- hexagonal yttrium oxide(112̄0) surface (space group P3̄m1), t_film = 5.5 Å: DFT-PBE ionization potential 3.84 eV
- AuSb2 (space group Pa-3): PBE+D4 density of states within about 0.4 eV of the Fermi level 0.403 states/eV per atom
- GeNiPt(100) surface (space group I4̄m2), t_film = 9.7 Å: DFT-PBE mean distance to the nearest neighbour 2.424 Å, distance between the film's outermost nuclei 8.111 Å, shortest distance between two atoms 2.339 Å
- ordered GeTe₀.₂₅S₀.₇₅ (space group Pm3̄m): DFT-PBEsol (remark: doubtful: the cell and its end members may not have kept one structure) energy of mixing from GeS and GeTe in the Fm-3m structure 92.13 meV/atom
- ordered CdS₀.₅Se₀.₅(110) surface (space group P4/mmm), t_film = 8.3 Å: DFT-r2SCAN electron affinity 5.17 eV
- fluorite-type cobalt disilicide(111) surface (space group Fm3̄m), t_film = 12.3 Å: DFT-PBE density of states within about 0.2 eV of the Fermi level 0.521 states/eV per atom
- ordered Si₀.₅Sn₀.₅(010) surface (space group Cm), 6.3 Å slab, dangling bonds saturated with H: DFT-r2SCAN ionization potential 4.83 eV
- L12 Fe₃Ga(111) surface, t_film = 8.3 Å: r2SCAN+rVV10 density of states within about 0.2 eV of the Fermi level 0.626 states/eV per atom, spin polarisation near the Fermi level -65.11 %, largest spin moment on one atom 2.793 μB